DFT results

LDA (VWN) run on LiMg intermetallic in P4/mmm, (1,1) superlattice finished: ρ0 × λ (∥ c) = 9.661 10⁻¹⁶ Ω m²
DFT (PBEsol) run on InAlNSb in R3m (remark: without LO-TO splitting) finished: highest phonon wavenumber at q = 0 (without LO–TO splitting) = 664 1/cm
DFT (PBEsol) run on CuAl3 intermetallic in P4/mmm finished: density of states within about 0.2 eV of the Fermi energy = 0.295 states/eV per atom, average electron speed at the Fermi level = 11.10 10⁵ m/s, direction-averaged Drude plasma frequency = 9.371 eV, ab-plane unscreened plasma frequency = 9.879 eV, intraband plasma frequency ωp (E ∥ c) = 8.261 eV, directionally averaged resistivity–mean free path product = 7.337 10⁻¹⁶ Ω m²
DFT (PBEsol) run on GaAl2AsSb2 in Cm finished: longitudinal wave speed cL in a polycrystal = 4.726 km s⁻¹, aggregate shear-wave velocity VS = 2.673 km s⁻¹, ΘD (elastic) = 295.5 K
r2SCAN meta-GGA run on LiAsH6 in R-3 finished: cell volume per atom = 9 Å³/atom
GFN1-xTB (tight binding) run on zinc-blende Si0.5Ge0.5, ε_biax = -1% in the (001) plane finished: calculated band gap = 0.3 eV; vs measured: Si0.5Ge0.5 (alloy, amorphous): optical gap 1.43 eV (film, hydrogenated a-Si,Ge:H, about 50 at.% Ge, magnetron sputtered, Tauc plot)
WC run on MgCu2 intermetallic in P6/mmm finished: density of states within about 0.2 eV of the Fermi energy = 0.330 states/eV per atom, average electron speed at the Fermi level = 10.52 10⁵ m/s, GH = 42.26 GPa, Hill-averaged Young's modulus = 110.5 GPa, elastic stiffness constant C11 = 194.5 GPa, elastic stiffness constant C12 = 89.93 GPa; vs measured: MgCu2 (Fd-3m): shear modulus 36 GPa (Voigt average from measured stiffnesses)
r2SCAN+D3(BJ) run on ordered ZnS0.5Se0.5 in P-4m2, ε_biax = +3% in the (001) plane finished: strain energy = 9.594 meV/atom, mean in-plane stress σ∥ (positive = tensile) = 2.446 GPa